Computed values

Task: estimate the r²SCAN result for Sc2InSe (space group R3m).
Answer: interband imaginary permittivity ε″ at 3 eV 7.8 and interband imaginary permittivity ε″ at 5 eV 5.7

Q: What does r²SCAN give for Mg2RuZn6 (space group C2/m, No. 12)?
A: The interband imaginary permittivity ε″ at 0.5 eV is 91, the interband imaginary permittivity ε″ at 0.75 eV is 55, the interband imaginary permittivity ε″ at 1 eV is 44, the interband imaginary permittivity ε″ at 1.25 eV is 36, the interband imaginary permittivity ε″ at 1.5 eV is 31 and the interband imaginary permittivity ε″ at 2 eV is 25.

Q: What does r²SCAN give for La6PtAg5 (space group Cmmm, No. 65)?
A: The interband imaginary permittivity ε″ at 0.5 eV is 58, the interband imaginary permittivity ε″ at 0.75 eV is 33, the interband imaginary permittivity ε″ at 1 eV is 23, the interband imaginary permittivity ε″ at 1.25 eV is 17, the interband imaginary permittivity ε″ at 1.5 eV is 14 and the interband imaginary permittivity ε″ at 2 eV is 12.

Q: What does r2SCAN+rVV10 give for Dy4Sb3 (space group I-43d)?
A: The interband imaginary permittivity ε″ at 3 eV is 12 and the interband imaginary permittivity ε″ at 5 eV is 11.

Q: What does r²SCAN give for BaNi2Al9 (space group P6/mmm)?
A: The interband imaginary permittivity ε″ at 3 eV is 19 and the interband imaginary permittivity ε″ at 5 eV is 5.9.

Q: What does r²SCAN give for Y2Ni4Ge3Si (space group P-4m2, No. 115)?
A: The interband imaginary permittivity ε″ at 3 eV is 9.6 and the interband imaginary permittivity ε″ at 5 eV is 9.6.

Q: What does r²SCAN give for HfTiAuN (space group Cmcm, No. 63)?
A: The interband imaginary permittivity ε″ at 0.5 eV is 55, the interband imaginary permittivity ε″ at 0.75 eV is 44, the interband imaginary permittivity ε″ at 1 eV is 32, the interband imaginary permittivity ε″ at 1.25 eV is 27, the interband imaginary permittivity ε″ at 1.5 eV is 26 and the interband imaginary permittivity ε″ at 2 eV is 20.

Task: estimate the r²SCAN result for AgGa3Al12 (space group P4/mmm).
Answer: interband imaginary permittivity ε″ at 3 eV 4.9 and interband imaginary permittivity ε″ at 5 eV 1.3